Relaxed structures from a DFT study of atomic N adsorbed on Ir(111) precovered with 2.5 Me-amd per nm²

They can include metastable forms and reference structures, such as a clean host or a free molecule. Learned potentials proposed many of the starting structures, and made any amorphous part.

A slab (C16H36Ir150N9), relaxed in rev-vdW-DF2 with the first 100 atoms held:
211
Lattice="13.643 0 0 -6.8215 11.8152 0 0 0 30" pbc="T T F"
Ir 1.364 0.788 6
Ir 4.093 0.788 6
Ir 6.821 0.788 6
Ir 9.55 0.788 6
Ir 12.279 0.788 6
Ir 0 3.151 6
Ir 2.729 3.151 6
Ir 5.457 3.151 6
Ir 8.186 3.151 6
Ir 10.914 3.151 6
Ir -1.364 5.514 6
Ir 1.364 5.514 6
Ir 4.093 5.514 6
Ir 6.822 5.514 6
Ir 9.55 5.514 6
Ir -2.729 7.877 6
Ir 0 7.877 6
Ir 2.729 7.877 6
Ir 5.457 7.877 6
Ir 8.186 7.877 6
Ir -4.093 10.24 6
Ir -1.364 10.24 6
Ir 1.364 10.24 6
Ir 4.093 10.24 6
Ir 6.822 10.24 6
Ir 0 0 8.228
Ir 2.729 0 8.228
Ir 5.457 0 8.228
Ir 8.186 0 8.228
Ir 10.914 0 8.228
Ir -1.364 2.363 8.228
Ir 1.364 2.363 8.228
Ir 4.093 2.363 8.228
Ir 6.822 2.363 8.228
Ir 9.55 2.363 8.228
Ir -2.729 4.726 8.228
Ir 0 4.726 8.228
Ir 2.729 4.726 8.228
Ir 5.457 4.726 8.228
Ir 8.186 4.726 8.228
Ir -4.093 7.089 8.228
Ir -1.364 7.089 8.228
Ir 1.364 7.089 8.228
Ir 4.093 7.089 8.228
Ir 6.821 7.089 8.228
Ir -5.457 9.452 8.228
Ir -2.729 9.452 8.228
Ir 0 9.452 8.228
Ir 2.729 9.452 8.228
Ir 5.457 9.452 8.228
Ir 0 1.575 10.456
Ir 2.729 1.575 10.456
Ir 5.457 1.575 10.456
Ir 8.186 1.575 10.456
Ir 10.914 1.575 10.456
Ir -1.364 3.938 10.456
Ir 1.364 3.938 10.456
Ir 4.093 3.938 10.456
Ir 6.822 3.938 10.456
Ir 9.55 3.938 10.456
Ir -2.729 6.301 10.456
Ir 0 6.301 10.456
Ir 2.729 6.301 10.456
Ir 5.457 6.301 10.456
Ir 8.186 6.301 10.456
Ir -4.093 8.665 10.456
Ir -1.364 8.665 10.456
Ir 1.364 8.665 10.456
Ir 4.093 8.665 10.456
Ir 6.821 8.665 10.456
Ir -5.457 11.027 10.456
Ir -2.729 11.027 10.456
Ir 0 11.027 10.456
Ir 2.729 11.027 10.456
Ir 5.457 11.027 10.456
Ir 1.364 0.788 12.684
Ir 4.093 0.788 12.684
Ir 6.821 0.788 12.684
Ir 9.55 0.788 12.684
Ir 12.279 0.788 12.684
Ir 0 3.151 12.684
Ir 2.729 3.151 12.684
Ir 5.457 3.151 12.684
Ir 8.186 3.151 12.684
Ir 10.914 3.151 12.684
Ir -1.364 5.514 12.684
Ir 1.364 5.514 12.684
Ir 4.093 5.514 12.684
Ir 6.822 5.514 12.684
Ir 9.55 5.514 12.684
Ir -2.729 7.877 12.684
Ir 0 7.877 12.684
Ir 2.729 7.877 12.684
Ir 5.457 7.877 12.684
Ir 8.186 7.877 12.684
Ir -4.093 10.24 12.684
Ir -1.364 10.24 12.684
Ir 1.364 10.24 12.684
Ir 4.093 10.24 12.684
Ir 6.822 10.24 12.684
Ir 10.918 0.002 14.905
Ir 4.083 2.35 14.915
Ir 1.379 2.355 14.908
Ir 6.818 2.386 14.913
Ir 9.57 2.351 14.908
Ir 12.267 2.352 14.905
Ir -2.728 4.741 14.907
Ir 0.002 4.742 14.907
Ir 2.727 4.727 14.88
Ir 5.459 4.723 14.908
Ir 8.167 4.715 14.91
Ir -4.071 7.087 14.925
Ir -1.371 7.097 14.926
Ir 1.349 7.083 14.915
Ir 4.106 7.08 14.915
Ir 6.81 7.079 14.905
Ir 5.458 9.448 14.881
Ir -5.442 9.47 14.927
Ir -2.732 9.452 14.851
Ir -0.003 9.455 14.898
Ir 2.731 9.468 14.918
Ir -6.809 11.808 14.912
Ir -4.087 11.807 14.924
Ir -1.363 11.811 14.89
Ir 1.388 11.81 14.903
Ir -0.02 1.595 17.049
Ir 8.159 1.585 17.047
Ir -1.357 3.91 17.044
Ir 4.062 3.944 17.05
Ir 9.544 3.93 17.047
Ir 5.463 1.56 17.073
Ir 1.369 3.94 17.057
Ir 2.738 6.294 17.059
Ir 8.198 6.318 17.052
Ir -4.143 8.638 17.135
Ir -1.301 8.667 17.133
Ir 1.361 8.663 17.066
Ir 4.097 8.667 17.061
Ir 6.816 8.66 17.06
Ir 5.463 10.997 17.051
Ir -2.693 11.078 17.133
Ir 0.031 11.059 17.06
Ir 2.716 1.579 17.197
Ir 10.905 1.573 17.189
Ir 6.821 3.945 17.191
Ir -2.724 6.241 17.192
Ir -0.002 6.293 17.203
Ir 5.452 6.298 17.207
Ir 2.731 11.03 17.203
Ir -5.504 11.063 17.196
N -2.735 9.446 18.226
N 2.637 1.412 19.249
N 10.871 1.403 19.241
N 6.754 4.098 19.248
N -2.553 6.279 19.242
N -5.365 11.203 19.245
N 5.558 6.112 19.262
N -0.21 6.27 19.256
N 2.832 11.219 19.256
H 8.201 2.596 19.41
H 3.333 3.371 19.446
H 11.568 3.364 19.438
H 1.826 5.85 19.444
H 9.043 5.889 19.415
H 4.815 8.056 19.442
H 6.875 9.671 19.441
H 1.364 9.749 19.467
C 2.152 0.338 19.882
C 10.369 0.343 19.885
C 6.085 5.058 19.897
C -1.384 6.378 19.887
C 3.294 2.447 20.043
C 11.556 2.431 20.023
C 7.424 3.063 20.035
C 9.865 6.271 20.04
C 1.007 6.243 20.064
C 4.956 7.167 20.075
C 2.164 10.204 20.068
C 7.649 10.159 20.05
H -1.031 2.159 20.22
H 4.337 2.167 20.287
H 6.726 2.259 20.338
H -5.269 9.378 20.347
H -4.059 7.289 20.367
H 1.301 7.256 20.397
H 2.856 9.394 20.366
H 3.959 6.877 20.457
H 7.917 3.481 20.929
H 0.9 5.585 20.944
H 9.956 5.613 20.922
H 5.601 7.451 20.925
H 11.041 2.634 20.977
H 2.742 2.665 20.973
H 1.702 10.641 20.97
H 7.163 10.571 20.952
C 2.419 0.181 21.364
C 10.647 0.187 21.366
C 5.905 4.944 21.397
C -1.394 6.635 21.379
H 3.382 0.627 21.632
H 11.635 0.592 21.615
H -4.368 10.937 21.641
H 5.905 3.895 21.713
H 4.953 5.388 21.709
H -2.269 7.23 21.662
H -0.5 7.189 21.686
H 3.814 10.946 21.655
H 6.71 5.462 21.945
H 1.64 0.666 21.977
H 9.902 0.714 21.985
H -1.423 5.695 21.956

A slab (C16H36Ir150N9), relaxed in rev-vdW-DF2 with the first 100 atoms held:
211
Lattice="13.643 0 0 -6.8215 11.8152 0 0 0 30" pbc="T T F"
Ir 1.364 0.788 6
Ir 4.093 0.788 6
Ir 6.821 0.788 6
Ir 9.55 0.788 6
Ir 12.279 0.788 6
Ir 0 3.151 6
Ir 2.729 3.151 6
Ir 5.457 3.151 6
Ir 8.186 3.151 6
Ir 10.914 3.151 6
Ir -1.364 5.514 6
Ir 1.364 5.514 6
Ir 4.093 5.514 6
Ir 6.822 5.514 6
Ir 9.55 5.514 6
Ir -2.729 7.877 6
Ir 0 7.877 6
Ir 2.729 7.877 6
Ir 5.457 7.877 6
Ir 8.186 7.877 6
Ir -4.093 10.24 6
Ir -1.364 10.24 6
Ir 1.364 10.24 6
Ir 4.093 10.24 6
Ir 6.822 10.24 6
Ir 0 0 8.228
Ir 2.729 0 8.228
Ir 5.457 0 8.228
Ir 8.186 0 8.228
Ir 10.914 0 8.228
Ir -1.364 2.363 8.228
Ir 1.364 2.363 8.228
Ir 4.093 2.363 8.228
Ir 6.822 2.363 8.228
Ir 9.55 2.363 8.228
Ir -2.729 4.726 8.228
Ir 0 4.726 8.228
Ir 2.729 4.726 8.228
Ir 5.457 4.726 8.228
Ir 8.186 4.726 8.228
Ir -4.093 7.089 8.228
Ir -1.364 7.089 8.228
Ir 1.364 7.089 8.228
Ir 4.093 7.089 8.228
Ir 6.821 7.089 8.228
Ir -5.457 9.452 8.228
Ir -2.729 9.452 8.228
Ir 0 9.452 8.228
Ir 2.729 9.452 8.228
Ir 5.457 9.452 8.228
Ir 0 1.575 10.456
Ir 2.729 1.575 10.456
Ir 5.457 1.575 10.456
Ir 8.186 1.575 10.456
Ir 10.914 1.575 10.456
Ir -1.364 3.938 10.456
Ir 1.364 3.938 10.456
Ir 4.093 3.938 10.456
Ir 6.822 3.938 10.456
Ir 9.55 3.938 10.456
Ir -2.729 6.301 10.456
Ir 0 6.301 10.456
Ir 2.729 6.301 10.456
Ir 5.457 6.301 10.456
Ir 8.186 6.301 10.456
Ir -4.093 8.665 10.456
Ir -1.364 8.665 10.456
Ir 1.364 8.665 10.456
Ir 4.093 8.665 10.456
Ir 6.821 8.665 10.456
Ir -5.457 11.027 10.456
Ir -2.729 11.027 10.456
Ir 0 11.027 10.456
Ir 2.729 11.027 10.456
Ir 5.457 11.027 10.456
Ir 1.364 0.788 12.684
Ir 4.093 0.788 12.684
Ir 6.821 0.788 12.684
Ir 9.55 0.788 12.684
Ir 12.279 0.788 12.684
Ir 0 3.151 12.684
Ir 2.729 3.151 12.684
Ir 5.457 3.151 12.684
Ir 8.186 3.151 12.684
Ir 10.914 3.151 12.684
Ir -1.364 5.514 12.684
Ir 1.364 5.514 12.684
Ir 4.093 5.514 12.684
Ir 6.822 5.514 12.684
Ir 9.55 5.514 12.684
Ir -2.729 7.877 12.684
Ir 0 7.877 12.684
Ir 2.729 7.877 12.684
Ir 5.457 7.877 12.684
Ir 8.186 7.877 12.684
Ir -4.093 10.24 12.684
Ir -1.364 10.24 12.684
Ir 1.364 10.24 12.684
Ir 4.093 10.24 12.684
Ir 6.822 10.24 12.684
Ir 9.549 7.088 14.848
Ir 0.004 0.003 14.881
Ir 2.732 0 14.876
Ir 10.911 0.017 14.904
Ir 1.363 2.39 14.917
Ir 4.095 2.362 14.879
Ir 6.822 2.363 14.883
Ir 9.549 2.355 14.913
Ir 12.267 2.355 14.915
Ir -0.005 4.729 14.908
Ir 2.709 4.722 14.914
Ir 5.461 4.749 14.913
Ir 8.205 4.719 14.926
Ir 10.89 4.716 14.929
Ir -1.357 7.079 14.93
Ir 1.346 7.096 14.948
Ir 4.104 7.08 14.91
Ir 6.828 7.088 14.917
Ir -2.726 9.441 14.895
Ir 0.007 9.45 14.909
Ir 2.717 9.44 14.905
Ir 5.471 9.445 14.905
Ir 8.177 9.431 14.927
Ir -1.35 11.803 14.914
Ir 1.351 11.803 14.91
Ir -1.366 3.927 17.049
Ir 2.752 6.303 17.046
Ir 4.084 8.691 17.045
Ir 2.754 11.043 17.049
Ir 5.467 11.035 17.047
Ir 0.017 1.561 17.062
Ir 2.743 1.564 17.063
Ir 5.449 1.593 17.061
Ir 8.143 1.561 17.059
Ir 4.099 3.913 17.057
Ir 6.814 3.917 17.074
Ir -2.687 6.267 17.125
Ir 8.155 6.265 17.095
Ir -4.082 8.74 17.139
Ir -1.363 8.688 17.055
Ir -2.747 11.03 17.073
Ir -5.44 11.051 17.066
Ir 10.941 1.56 17.194
Ir 1.381 3.935 17.194
Ir 9.549 3.872 17.224
Ir -0.003 6.293 17.195
Ir 5.45 6.307 17.194
Ir 1.388 8.695 17.189
Ir 6.774 8.688 17.195
Ir 0.007 11.03 17.194
N -4.092 7.102 18.209
N 10.859 1.664 19.246
N 1.238 4.096 19.25
N -0.072 6.037 19.242
N 5.534 6.479 19.247
N 6.769 8.47 19.243
N 1.459 8.938 19.239
N 9.586 3.627 19.281
N 0.12 10.855 19.252
H 12.377 0.242 19.423
H 2.405 7.088 19.444
H 5.375 0.401 19.483
H 2.76 2.688 19.506
H 4.021 5.057 19.451
H -0.994 7.903 19.462
H 7.546 10.4 19.451
H 8.756 5.524 19.589
C 10.107 2.558 19.895
C 0.431 4.966 19.869
C 6.259 7.409 19.88
C 0.918 9.984 19.876
C 11.539 0.629 20.021
C 4.852 5.463 20.047
C -0.91 6.955 20.013
C 2.328 8.039 19.992
C 7.466 9.477 20.043
C 6.247 0.049 20.051
C 1.878 3.053 20.05
C 8.818 4.561 20.101
H -1.937 6.562 20.137
H 3.355 8.447 20.084
H 6.89 0.93 20.245
H 1.208 2.184 20.199
H 4.051 11.588 20.239
H 7.785 4.193 20.257
H 5.518 4.615 20.293
H -5.146 9.159 20.287
H 11.953 1.026 20.964
H 2.212 3.435 21.03
H 4.432 5.884 20.976
H -0.475 7.171 21.004
H 1.927 7.821 20.997
H 6.92 9.712 20.973
H -0.937 11.45 21.006
H 9.294 4.731 21.081
C 0.037 4.712 21.31
C 1.256 10.2 21.337
C 9.803 2.335 21.364
C 6.536 7.247 21.361
H 0.098 3.645 21.548
H -0.996 5.038 21.482
H 2.305 9.938 21.526
H 9.912 1.28 21.632
H 8.771 2.633 21.586
H 7.543 7.609 21.6
H 1.115 11.247 21.623
H 6.477 6.196 21.659
H 10.467 2.922 22.021
H 0.682 5.257 22.02
H 5.822 7.817 21.979
H 0.632 9.579 22.002

A slab (C16H36Ir150N9), relaxed in rev-vdW-DF2 with the first 100 atoms held:
211
Lattice="13.643 0 0 -6.8215 11.8152 0 0 0 30" pbc="T T F"
Ir 1.364 0.788 6
Ir 4.093 0.788 6
Ir 6.821 0.788 6
Ir 9.55 0.788 6
Ir 12.279 0.788 6
Ir 0 3.151 6
Ir 2.729 3.151 6
Ir 5.457 3.151 6
Ir 8.186 3.151 6
Ir 10.914 3.151 6
Ir -1.364 5.514 6
Ir 1.364 5.514 6
Ir 4.093 5.514 6
Ir 6.822 5.514 6
Ir 9.55 5.514 6
Ir -2.729 7.877 6
Ir 0 7.877 6
Ir 2.729 7.877 6
Ir 5.457 7.877 6
Ir 8.186 7.877 6
Ir -4.093 10.24 6
Ir -1.364 10.24 6
Ir 1.364 10.24 6
Ir 4.093 10.24 6
Ir 6.822 10.24 6
Ir 0 0 8.228
Ir 2.729 0 8.228
Ir 5.457 0 8.228
Ir 8.186 0 8.228
Ir 10.914 0 8.228
Ir -1.364 2.363 8.228
Ir 1.364 2.363 8.228
Ir 4.093 2.363 8.228
Ir 6.822 2.363 8.228
Ir 9.55 2.363 8.228
Ir -2.729 4.726 8.228
Ir 0 4.726 8.228
Ir 2.729 4.726 8.228
Ir 5.457 4.726 8.228
Ir 8.186 4.726 8.228
Ir -4.093 7.089 8.228
Ir -1.364 7.089 8.228
Ir 1.364 7.089 8.228
Ir 4.093 7.089 8.228
Ir 6.821 7.089 8.228
Ir -5.457 9.452 8.228
Ir -2.729 9.452 8.228
Ir 0 9.452 8.228
Ir 2.729 9.452 8.228
Ir 5.457 9.452 8.228
Ir 0 1.575 10.456
Ir 2.729 1.575 10.456
Ir 5.457 1.575 10.456
Ir 8.186 1.575 10.456
Ir 10.914 1.575 10.456
Ir -1.364 3.938 10.456
Ir 1.364 3.938 10.456
Ir 4.093 3.938 10.456
Ir 6.822 3.938 10.456
Ir 9.55 3.938 10.456
Ir -2.729 6.301 10.456
Ir 0 6.301 10.456
Ir 2.729 6.301 10.456
Ir 5.457 6.301 10.456
Ir 8.186 6.301 10.456
Ir -4.093 8.665 10.456
Ir -1.364 8.665 10.456
Ir 1.364 8.665 10.456
Ir 4.093 8.665 10.456
Ir 6.821 8.665 10.456
Ir -5.457 11.027 10.456
Ir -2.729 11.027 10.456
Ir 0 11.027 10.456
Ir 2.729 11.027 10.456
Ir 5.457 11.027 10.456
Ir 1.364 0.788 12.684
Ir 4.093 0.788 12.684
Ir 6.821 0.788 12.684
Ir 9.55 0.788 12.684
Ir 12.279 0.788 12.684
Ir 0 3.151 12.684
Ir 2.729 3.151 12.684
Ir 5.457 3.151 12.684
Ir 8.186 3.151 12.684
Ir 10.914 3.151 12.684
Ir -1.364 5.514 12.684
Ir 1.364 5.514 12.684
Ir 4.093 5.514 12.684
Ir 6.822 5.514 12.684
Ir 9.55 5.514 12.684
Ir -2.729 7.877 12.684
Ir 0 7.877 12.684
Ir 2.729 7.877 12.684
Ir 5.457 7.877 12.684
Ir 8.186 7.877 12.684
Ir -4.093 10.24 12.684
Ir -1.364 10.24 12.684
Ir 1.364 10.24 12.684
Ir 4.093 10.24 12.684
Ir 6.822 10.24 12.684
Ir 0.003 4.726 14.85
Ir 2.729 0.004 14.909
Ir 8.191 0.026 14.915
Ir -1.356 2.369 14.89
Ir 1.375 2.356 14.925
Ir 4.072 2.372 14.949
Ir 6.836 2.356 14.912
Ir 9.552 2.361 14.905
Ir 2.723 4.725 14.933
Ir 5.447 4.712 14.907
Ir 8.202 4.715 14.908
Ir 10.915 4.714 14.93
Ir -4.095 7.093 14.874
Ir -1.361 7.078 14.893
Ir 1.376 7.067 14.925
Ir 4.084 7.079 14.912
Ir 6.819 7.106 14.905
Ir 5.457 9.448 14.907
Ir 8.171 9.441 14.909
Ir -2.732 9.479 14.917
Ir 0 9.451 14.877
Ir 2.728 9.452 14.883
Ir -1.382 11.811 14.912
Ir 4.104 11.804 14.917
Ir 6.809 11.798 14.9
Ir 5.486 1.573 17.049
Ir 6.818 3.963 17.046
Ir 5.49 6.317 17.049
Ir -5.458 11.017 17.04
Ir -0.017 1.531 17.053
Ir 10.944 1.567 17.054
Ir -1.412 3.904 17.145
Ir 1.379 3.905 17.121
Ir -2.763 6.345 17.06
Ir 8.192 6.307 17.053
Ir -0.02 6.367 17.14
Ir -4.092 8.657 17.063
Ir -1.357 8.651 17.064
Ir 1.351 8.684 17.068
Ir 4.058 8.67 17.056
Ir 0.014 11.014 17.056
Ir 2.718 11.01 17.066
Ir 2.719 1.56 17.204
Ir 8.177 1.576 17.197
Ir 9.541 3.938 17.201
Ir 4.111 3.97 17.191
Ir 2.782 6.325 17.196
Ir 6.828 8.669 17.195
Ir -2.716 11.027 17.185
Ir 5.451 11.014 17.197
N -0.004 4.739 18.229
N 4.176 4.203 19.242
N 6.714 8.816 19.25
N -2.849 11.155 19.241
N 2.64 1.264 19.251
N 8.269 1.745 19.251
N 9.494 3.742 19.254
N 2.869 6.145 19.25
N 5.535 10.838 19.253
H 6.772 0.303 19.443
H 5.104 2.343 19.439
H 8.13 7.296 19.45
H 11.654 0.98 19.464
H 1.768 3.141 19.549
H 10.261 5.676 19.452
H 1.357 7.57 19.471
H -1.306 9.77 19.492
C 3.143 0.186 19.864
C 8.979 2.684 19.89
C 3.643 5.253 19.879
C 6.015 9.762 19.887
C 11.673 0.043 20.043
C 7.589 0.725 20.047
C 1.785 2.157 20.031
C 5.024 3.287 19.999
C 10.192 4.753 20.047
C 7.321 7.748 20.04
C -2.202 10.111 20.032
H 0.74 1.791 20.06
H 6.052 3.687 20.114
C 2.198 7.168 20.052
H -2.857 9.227 20.157
H 3.799 11.576 20.242
H -2.415 4.444 20.282
H 6.595 6.942 20.266
H 2.873 8.015 20.283
H 1.442 11.701 20.306
H 12.187 0.244 20.998
H 7.151 1.143 20.969
H 4.603 3.059 20.992
H 9.653 4.988 20.98
H 1.79 6.749 20.986
H 7.757 8.127 20.98
H -1.886 10.482 21.021
H 2.156 2.285 21.061
C 3.961 5.449 21.347
C -4.099 11.704 21.289
H 1.676 0.18 21.441
C 9.229 2.535 21.377
C 5.73 9.597 21.366
H -4.015 10.633 21.502
H 10.226 2.912 21.636
H 4.998 5.161 21.555
H 3.838 6.496 21.642
H 5.722 8.539 21.647
H 4.749 10.017 21.618
H 9.178 1.485 21.682
H 3.333 0.431 22.031
H 8.494 3.098 21.976
H 3.308 4.837 21.992
H 6.483 10.106 21.992

A slab (C16H36Ir150N9), relaxed in rev-vdW-DF2 with the first 100 atoms held:
211
Lattice="13.643 0 0 -6.8215 11.8152 0 0 0 30" pbc="T T F"
Ir 1.364 0.788 6
Ir 4.093 0.788 6
Ir 6.821 0.788 6
Ir 9.55 0.788 6
Ir 12.279 0.788 6
Ir 0 3.151 6
Ir 2.729 3.151 6
Ir 5.457 3.151 6
Ir 8.186 3.151 6
Ir 10.914 3.151 6
Ir -1.364 5.514 6
Ir 1.364 5.514 6
Ir 4.093 5.514 6
Ir 6.822 5.514 6
Ir 9.55 5.514 6
Ir -2.729 7.877 6
Ir 0 7.877 6
Ir 2.729 7.877 6
Ir 5.457 7.877 6
Ir 8.186 7.877 6
Ir -4.093 10.24 6
Ir -1.364 10.24 6
Ir 1.364 10.24 6
Ir 4.093 10.24 6
Ir 6.822 10.24 6
Ir 0 0 8.228
Ir 2.729 0 8.228
Ir 5.457 0 8.228
Ir 8.186 0 8.228
Ir 10.914 0 8.228
Ir -1.364 2.363 8.228
Ir 1.364 2.363 8.228
Ir 4.093 2.363 8.228
Ir 6.822 2.363 8.228
Ir 9.55 2.363 8.228
Ir -2.729 4.726 8.228
Ir 0 4.726 8.228
Ir 2.729 4.726 8.228
Ir 5.457 4.726 8.228
Ir 8.186 4.726 8.228
Ir -4.093 7.089 8.228
Ir -1.364 7.089 8.228
Ir 1.364 7.089 8.228
Ir 4.093 7.089 8.228
Ir 6.821 7.089 8.228
Ir -5.457 9.452 8.228
Ir -2.729 9.452 8.228
Ir 0 9.452 8.228
Ir 2.729 9.452 8.228
Ir 5.457 9.452 8.228
Ir 0 1.575 10.456
Ir 2.729 1.575 10.456
Ir 5.457 1.575 10.456
Ir 8.186 1.575 10.456
Ir 10.914 1.575 10.456
Ir -1.364 3.938 10.456
Ir 1.364 3.938 10.456
Ir 4.093 3.938 10.456
Ir 6.822 3.938 10.456
Ir 9.55 3.938 10.456
Ir -2.729 6.301 10.456
Ir 0 6.301 10.456
Ir 2.729 6.301 10.456
Ir 5.457 6.301 10.456
Ir 8.186 6.301 10.456
Ir -4.093 8.665 10.456
Ir -1.364 8.665 10.456
Ir 1.364 8.665 10.456
Ir 4.093 8.665 10.456
Ir 6.821 8.665 10.456
Ir -5.457 11.027 10.456
Ir -2.729 11.027 10.456
Ir 0 11.027 10.456
Ir 2.729 11.027 10.456
Ir 5.457 11.027 10.456
Ir 1.364 0.788 12.684
Ir 4.093 0.788 12.684
Ir 6.821 0.788 12.684
Ir 9.55 0.788 12.684
Ir 12.279 0.788 12.684
Ir 0 3.151 12.684
Ir 2.729 3.151 12.684
Ir 5.457 3.151 12.684
Ir 8.186 3.151 12.684
Ir 10.914 3.151 12.684
Ir -1.364 5.514 12.684
Ir 1.364 5.514 12.684
Ir 4.093 5.514 12.684
Ir 6.822 5.514 12.684
Ir 9.55 5.514 12.684
Ir -2.729 7.877 12.684
Ir 0 7.877 12.684
Ir 2.729 7.877 12.684
Ir 5.457 7.877 12.684
Ir 8.186 7.877 12.684
Ir -4.093 10.24 12.684
Ir -1.364 10.24 12.684
Ir 1.364 10.24 12.684
Ir 4.093 10.24 12.684
Ir 6.822 10.24 12.684
Ir 0.002 4.725 14.849
Ir 2.728 0.004 14.909
Ir 8.191 0.026 14.915
Ir -1.356 2.369 14.89
Ir 1.375 2.356 14.925
Ir 4.072 2.372 14.95
Ir 6.836 2.356 14.912
Ir 9.552 2.361 14.905
Ir 2.723 4.725 14.933
Ir 5.447 4.712 14.907
Ir 8.202 4.715 14.908
Ir 10.915 4.714 14.93
Ir -4.095 7.093 14.874
Ir -1.361 7.078 14.893
Ir 1.376 7.067 14.925
Ir 4.083 7.079 14.912
Ir 6.818 7.106 14.905
Ir 5.457 9.448 14.907
Ir 8.171 9.441 14.909
Ir -2.732 9.479 14.917
Ir 0 9.451 14.878
Ir 2.728 9.452 14.883
Ir -1.382 11.811 14.912
Ir 4.104 11.804 14.917
Ir 6.808 11.798 14.9
Ir 5.485 1.573 17.049
Ir 6.818 3.963 17.046
Ir 5.49 6.316 17.049
Ir -5.458 11.017 17.04
Ir -0.017 1.531 17.053
Ir 10.944 1.567 17.054
Ir -1.412 3.904 17.145
Ir 1.379 3.905 17.121
Ir -2.763 6.345 17.06
Ir 8.192 6.307 17.053
Ir -0.021 6.367 17.139
Ir -4.092 8.656 17.063
Ir -1.357 8.651 17.064
Ir 1.351 8.684 17.068
Ir 4.057 8.669 17.056
Ir 0.013 11.014 17.056
Ir 2.718 11.01 17.066
Ir 2.719 1.56 17.204
Ir 8.177 1.576 17.197
Ir 9.54 3.938 17.201
Ir 4.111 3.969 17.191
Ir 2.781 6.325 17.196
Ir 6.828 8.669 17.195
Ir -2.716 11.026 17.185
Ir 5.451 11.013 17.197
N -0.004 4.739 18.228
N 4.173 4.202 19.242
N 6.709 8.813 19.249
N -2.85 11.155 19.241
N 2.637 1.262 19.25
N 8.268 1.746 19.251
N 9.495 3.742 19.254
N 2.866 6.144 19.25
N 5.533 10.837 19.253
H 6.771 0.305 19.444
H 5.101 2.342 19.439
H 11.659 0.98 19.466
H 10.262 5.676 19.452
H 8.124 7.292 19.452
H 1.355 7.57 19.469
H -1.304 9.774 19.496
H 1.766 3.139 19.551
C 3.139 0.182 19.863
C 8.979 2.684 19.89
C 3.639 5.251 19.879
C 6.009 9.759 19.886
C 11.672 0.043 20.042
C 7.588 0.726 20.047
C 1.78 2.153 20.029
C 5.02 3.286 20
C 10.194 4.753 20.046
C 7.31 7.741 20.039
C -2.203 10.11 20.032
H 0.734 1.788 20.052
H 6.047 3.686 20.118
C 2.193 7.166 20.052
H -2.856 9.225 20.153
H 3.797 11.578 20.237
H -2.412 4.444 20.279
H 6.582 6.934 20.255
H 2.868 8.011 20.287
H 1.44 11.702 20.307
H 12.183 0.238 21
H 7.15 1.145 20.969
H 4.597 3.057 20.993
H 9.657 4.986 20.98
H 1.781 6.745 20.983
H 7.739 8.114 20.984
H -1.893 10.481 21.024
H 2.146 2.277 21.062
C 3.953 5.444 21.349
C -4.11 11.695 21.285
H 1.664 0.17 21.432
C 9.231 2.535 21.377
C 5.715 9.589 21.363
H -4.026 10.624 21.495
H 10.23 2.909 21.634
H 4.995 5.167 21.554
H 3.817 6.487 21.65
H 5.703 8.529 21.639
H 4.733 10.01 21.61
H 9.177 1.485 21.682
H 3.317 0.422 22.031
H 8.499 3.101 21.977
H 3.309 4.819 21.991
H 6.465 10.093 21.996
